Simulation summary

Formula	Symmetry	Functional	Average volume per atom [Å3/atom]
Hf3Pt3Ge2C	I-4m2	PET-OMAD-S (machine-learned potential)	18